Formula; Symmetry; Method; Volume per atom [Å3/atom]
InAgNi; F4̄3m; HSE; 19